Calculated properties

vanadium(III) fluoride [Pnma, no. 62] by HSE06 hybrid DFT (remark: doubtful: it includes the strain energy of another functional's geometry) → formation energy -3.38 eV/atom [observed: VF3 (R-3c): formation enthalpy -1297 kJ/mol (298.15 K)]
MnFeSn<sub>4</sub> [I422, no. 97] by PET-OMat-S (machine-learned potential) → formation energy -0.02 eV/atom